TlFe$_2$OF$_5$ (Immm) by r2SCAN+U => calculated direct gap E$_g$^dir 1.98 eV
Rb$_2$K$_4$Kr$_3$Te$_3$ (I4/mmm) by HSE06 => calculated direct gap E$_g$^dir 3.10 eV
LiNbO3-type PbZnO$_3$ by r2SCANh => calculated direct gap E$_g$^dir 1.05 eV, crystal density 8.83 g/cc, signed distance to the hull of all other phases (positive above) 15 meV/atom
Rb$_2$LiYP$_2$ (P-4m2) by r2SCANh => calculated direct gap E$_g$^dir 2.99 eV, crystal density 3.17 g/cc, signed distance to the hull of all other phases (positive above) -3 meV/atom
Cs$_2$PdBr$_3$Cl (Cmc2$_1$) by r2SCAN+rVV10 => calculated direct gap E$_g$^dir 1.10 eV
monoclinic Sr2ScRuO6 (C2/m) by HSE06 => calculated direct gap E$_g$^dir 2.28 eV
K2AuAsS4 (P21/m) by HSE06 => calculated direct gap E$_g$^dir 1.78 eV
LiTaWO$_6$ (P-42$_1$m) by HSE06 => calculated direct gap E$_g$^dir 4.57 eV, crystal density 7.63 g/cc, signed distance to the hull of all other phases (positive above) 13 meV/atom
rosiaite (PbSb$_2$O$_6$) by HSE06 => calculated direct gap E$_g$^dir 3.75 eV
NaCaYF$_6$ (P3) by HSE06 => calculated direct gap E$_g$^dir 9.95 eV
Tm$_6$O$_7$Se$_2$ (P-3m1) by HSE06 (remark: 4f levels left out) => calculated direct gap E$_g$^dir 3.17 eV
Rb$_2$CuAsSe$_4$ (Fddd) by HSE06 => calculated direct gap E$_g$^dir 1.35 eV
CaMg$_5$P$_4$ (P-3m1) by HSE06 => calculated direct gap E$_g$^dir 2.79 eV
PbSnS$_2$ (Pmn2$_1$) by HSE06 => calculated direct gap E$_g$^dir 1.72 eV
MoCl3 (C2/m) by HSE06 => calculated direct gap E$_g$^dir 3.71 eV, crystal density 3.00 g/cc; vs observed: MoCl3 (phase not stated): density 3.74 g/cm³
BrCl (C2/m) by HSE06 => calculated direct gap E$_g$^dir 1.53 eV